First-principles data

According to HSE06+D3, a 2D slab of Sr2ZnO2I2 [#139] (2 monolayers) has a ⟨dNN⟩ of 2.569 Å, a thickness d from the bottommost to the topmost atom of 16.56 Å and a mean spacing of neighbouring layers of 9.973 Å. At the DFT (r2SCAN) level, rutile PbO2(001) (d_slab = 8.5 Å) shows a ⟨dNN⟩ of 2.102 Å, a film thickness t from the outermost nuclear positions of 7.078 Å and a shortest interatomic distance of 2.043 Å. According to hybrid DFT (HSE06), the (010) surface of LaCuO3 [Pbcm] (6.3 Å film) has a ⟨dNN⟩ of 1.938 Å, a film thickness t from the outermost nuclear positions of 4.194 Å and a shortest interatomic distance of 1.787 Å. At the DFT (r2SCAN) level, Ta4Pt(100) [#87] (d_slab = 3.5 Å) shows a ⟨dNN⟩ of 2.670 Å, a film thickness t from the outermost nuclear positions of 2.376 Å and a shortest interatomic distance of 2.636 Å. At the DFT (r2SCAN) level, Zr3FeCu(110) [#12] (d_slab = 9.1 Å) shows a ⟨dNN⟩ of 2.422 Å, a film thickness t from the outermost nuclear positions of 8.694 Å and a shortest interatomic distance of 2.190 Å. At the DFT (r2SCAN) level, CaScSe2(100) [#129] (d_slab = 9.9 Å) shows a ⟨dNN⟩ of 2.739 Å, a film thickness t from the outermost nuclear positions of 8.369 Å and a shortest interatomic distance of 2.595 Å. At the DFT (r2SCAN) level, the (101) surface of Sr2Pd [I4/mcm] (5.1 Å film) shows a ⟨dNN⟩ of 2.916 Å, a film thickness t from the outermost nuclear positions of 3.496 Å and a shortest interatomic distance of 2.821 Å. At the DFT (r2SCAN) level, the (010) surface of Y3Sc7 [C2/m] (4.7 Å film) shows a ⟨dNN⟩ of 3.058 Å, a film thickness t from the outermost nuclear positions of 2.850 Å and a shortest interatomic distance of 2.959 Å. At the DFT (r2SCAN) level, the (010) surface of Hf2NbVN4 [Cm] (4.7 Å film) shows a ⟨dNN⟩ of 2.058 Å, a film thickness t from the outermost nuclear positions of 3.130 Å and a shortest interatomic distance of 1.850 Å. According to DFT (r2SCAN), Hf3C2(11-20) [#166] (d_slab = 6.5 Å) has a ⟨dNN⟩ of 2.150 Å, a film thickness t from the outermost nuclear positions of 4.753 Å and a shortest interatomic distance of 2.099 Å. At the DFT (r2SCAN) level, Pd8AuIn2(001) [#12] (d_slab = 12.1 Å) shows a ⟨dNN⟩ of 2.729 Å, a film thickness t from the outermost nuclear positions of 11.20 Å and a shortest interatomic distance of 2.704 Å. According to DFT-PBEsol, Ag4Al3(001) [#12] (d_slab = 13.0 Å) has a ⟨dNN⟩ of 2.685 Å, a film thickness t from the outermost nuclear positions of 11.63 Å and a shortest interatomic distance of 2.621 Å. At the DFT (r2SCAN) level, CaTcF6(110) [#225] (d_slab = 8.8 Å) shows a ⟨dNN⟩ of 1.959 Å, a film thickness t from the outermost nuclear positions of 8.476 Å and a shortest interatomic distance of 1.837 Å. At the DFT (r2SCAN) level, YRuSn2(001) [#63] (d_slab = 14.7 Å) shows a ⟨dNN⟩ of 2.763 Å, a film thickness t from the outermost nuclear positions of 14.11 Å and a shortest interatomic distance of 2.633 Å. At the DFT (r2SCAN) level, Ta2NbMo5(100) [#139] (d_slab = 4.5 Å) shows a ⟨dNN⟩ of 2.606 Å, a film thickness t from the outermost nuclear positions of 2.432 Å and a shortest interatomic distance of 2.535 Å. According to DFT (r2SCAN), VRuGa(110) [#107] (d_slab = 10.6 Å) has a ⟨dNN⟩ of 2.484 Å, a film thickness t from the outermost nuclear positions of 9.150 Å and a shortest interatomic distance of 2.389 Å. At the DFT (r2SCAN) level, Ta2NbWC2(11-20) [#156] (d_slab = 7.7 Å) shows a ⟨dNN⟩ of 2.112 Å, a film thickness t from the outermost nuclear positions of 6.165 Å and a shortest interatomic distance of 2.034 Å. According to r2SCAN+D3(BJ), a 2D slab of InSbSSe2 [#156] (2 monolayers) has a ⟨dNN⟩ of 2.730 Å, a thickness d from the bottommost to the topmost atom of 15.80 Å and a mean spacing of neighbouring layers of 9.431 Å. At the DFT (r2SCAN) level, the (110) surface of VCo3Ga2 [P4/mmm] (7.6 Å film) shows a ⟨dNN⟩ of 2.392 Å, a film thickness t from the outermost nuclear positions of 6.151 Å and a shortest interatomic distance of 2.260 Å. According to DFT-PBEsol, a sheet of Ge8SeS3Te4 has a ⟨dNN⟩ of 2.507 Å, a thickness d from the bottommost to the topmost atom of 2.884 Å, a cell length a of 8.404 Å, a lattice constant b of 15.96 Å, a mean separation ⟨d⟩ between selenium and its 3 closest neighbors of 2.638 Å and a mean separation ⟨d⟩ between sulfur and its 3 closest neighbors of 2.479 Å. At the DFT (r2SCAN) level, GaAl5(10-10) [#164] (d_slab = 9.9 Å) shows a ⟨dNN⟩ of 2.782 Å, a film thickness t from the outermost nuclear positions of 8.918 Å and a shortest interatomic distance of 2.761 Å. At the hybrid DFT (HSE06) level, Cd4HgTe5(100) [#119] (d_slab = 6.9 Å) shows a ⟨dNN⟩ of 2.790 Å, a film thickness t from the outermost nuclear positions of 5.035 Å and a shortest interatomic distance of 2.773 Å. At the DFT (r2SCAN) level, the (100) surface of ScGeTe [P4/nmm] (17.2 Å film) shows a ⟨dNN⟩ of 2.802 Å, a film thickness t from the outermost nuclear positions of 16.25 Å and a shortest interatomic distance of 2.514 Å. At the DFT-PBEsol level, RbCo3O6(010) [#12] (d_slab = 12.6 Å) shows a ⟨dNN⟩ of 1.928 Å, a film thickness t from the outermost nuclear positions of 11.08 Å and a shortest interatomic distance of 1.728 Å. At the DFT (r2SCAN) level, Co2Ga2Sn(0001) [#164] (d_slab = 4.9 Å) shows a ⟨dNN⟩ of 2.518 Å, a film thickness t from the outermost nuclear positions of 3.401 Å and a shortest interatomic distance of 2.510 Å. According to DFT (r2SCAN), ScZrN2(110) [#123] (d_slab = 6.8 Å) has a ⟨dNN⟩ of 2.220 Å, a film thickness t from the outermost nuclear positions of 4.598 Å and a shortest interatomic distance of 2.155 Å. According to DFT (r2SCAN), TiAu4(100) [#87] (d_slab = 12.9 Å) has a ⟨dNN⟩ of 2.771 Å, a film thickness t from the outermost nuclear positions of 12.11 Å and a shortest interatomic distance of 2.724 Å. According to DFT (r2SCAN), CaRu2As2(100) [#139] (d_slab = 6.2 Å) has a ⟨dNN⟩ of 2.533 Å, a film thickness t from the outermost nuclear positions of 4.352 Å and a shortest interatomic distance of 2.333 Å. At the DFT (r2SCAN) level, SrCa2Al(110) [#99] (d_slab = 5.4 Å) shows a ⟨dNN⟩ of 3.316 Å, a film thickness t from the outermost nuclear positions of 3.010 Å and a shortest interatomic distance of 3.071 Å. According to DFT (r2SCAN), the (11-20) surface of Y2PtTe [R3m] (8.3 Å film) has a ⟨dNN⟩ of 2.815 Å, a film thickness t from the outermost nuclear positions of 6.703 Å and a shortest interatomic distance of 2.695 Å. At the DFT (r2SCAN) level, NiPS(001) [#14] (d_slab = 10.9 Å) shows a ⟨dNN⟩ of 2.167 Å, a film thickness t from the outermost nuclear positions of 9.417 Å and a shortest interatomic distance of 2.122 Å. According to DFT (r2SCAN), VRu3(0001) [#194] (d_slab = 4.2 Å) has a ⟨dNN⟩ of 2.424 Å, a film thickness t from the outermost nuclear positions of 2.001 Å and a shortest interatomic distance of 2.424 Å.